Calculated properties

When a substitutional scandium impurity at the germanium site (Sc_Ge) in Y5Ge3 (#193) (doped with 16.7% scandium) is calculated with LDA, the N(E) within ~0.4 eV of EF is 0.941 states/eV per atom.

We ran PBEsol on a substitutional lead impurity at the indium site (Pb_In) in Pd2InS3 (#164) (on 1 of 6 sublattice sites) and found that its N(E) within ~0.4 eV of EF is 0.441 states/eV per atom.

When a neutral Ir vacancy in K2IrBr6 (Fm-3m) (36-atom cell) is calculated with r2SCAN, the N(E) within ~0.4 eV of EF is 1.090 states/eV per atom.

We ran SG4 on a neutral gold monovacancy (V_Au) in RhAuCu2 (#123) (simulation box of 32 atoms) and found that its N(E) within ~0.4 eV of EF is 1.006 states/eV per atom.

We ran SCAN+rVV10 on Ta4Se3S5 (Cm) and found that its N(E) within ~0.4 eV of EF is 0.432 states/eV per atom and its energy of mixing ΔE_mix (reference states: TaSe2 and TaS2, both in space group R-3m) is 0.003 meV per atom.

We ran PBEsol on a substitutional platinum impurity at the titanium site (Pt_Ti) in AlB2-type TiB2 (on 1 of 8 sublattice sites) and found that its N(E) within ~0.4 eV of EF is 0.200 states/eV per atom.

We ran BEEF-vdW on W substituting for Ca in Sr3CaZn4 (P4/mmm) (1 in 4) and found that its N(E) within ~0.4 eV of EF is 0.742 states/eV per atom.

When Sc4AsTeSe3 (#8) is calculated with HSE06, the N(E) within ~0.4 eV of EF is 0.276 states/eV per atom and the energy of mixing ΔE_mix (reference states: Sc4AsSe4 and Sc4AsTe4, both in space group I4/m) is 22.51 meV per atom.

When a neutral Si vacancy in CoPdSi (P4/nmm) (24-atom cell) is calculated with r2SCAN, the N(E) within ~0.4 eV of EF is 0.624 states/eV per atom, the near-EF spin polarization is -45.18 %, the cell spin magnetic moment is 7.792 μ_B and the maximum local spin moment is 1.620 μ_B.

We ran WC on a substitutional cesium impurity at the barium site (Cs_Ba) (site 2 of 3) in Ba5La3S8 (#166) (on 1 of 10 sublattice sites) and found that its N(E) within ~0.4 eV of EF is 0.301 states/eV per atom.

We ran HSE06 on a substitutional silver impurity at the titanium site (Ag_Ti) in Ti2Pd3 (#12) (on 1 of 12 sublattice sites) (remark: doubtful) and found that its N(E) within ~0.4 eV of EF is 0.468 states/eV per atom.

When a neutral nitrogen monovacancy (V_N) (next to 1 Hf and 5 Zr) in HfZr4MoN6 (#6) (simulation box of 24 atoms) is calculated with r²SCAN+SOC, the N(E) within ~0.4 eV of EF is 0.384 states/eV per atom.

When a neutral silver monovacancy (V_Ag) in Fe2Pt9Ag (#123) (simulation box of 48 atoms) is calculated with r2SCAN, the N(E) within ~0.4 eV of EF is 0.751 states/eV per atom, the near-EF spin polarization is -8.90 % and the maximum local spin moment is 3.589 μ_B.

We ran mBEEF on a substitutional cadmium impurity at the aluminum site (Cd_Al) (3-fold site) in Hf2Al2Si2C5 (#160) (on 1 of 8 sublattice sites) and found that its N(E) within ~0.4 eV of EF is 0.131 states/eV per atom.

When a substitutional silver impurity at the platinum site (Ag_Pt) in Hf6PtGe2 (#157) (on 1 of 6 sublattice sites) is calculated with HSE06, the N(E) within ~0.4 eV of EF is 0.596 states/eV per atom.

We ran rVV10 on InAlTe3 (#160) and found that its N(E) within ~0.4 eV of EF is 0.352 states/eV per atom.